Simulation summary

interstitial H near the interface of SiO2 with the polar 4H-SiC faces, (0001) and (000-1) (0.6 Å into the amorphous SiO2 from interface 1, the Si face, (0001), of 4H-SiC against SiO2, bonded to 1 Si at charge +1, bonded to 1 Si at charge -1) was studied in HSE06 (remark: one site in one model; this method missed its lab check), where its C-13 A_iso for the atom with the most unpaired spin in the 0 charge state equals 85.3 MHz.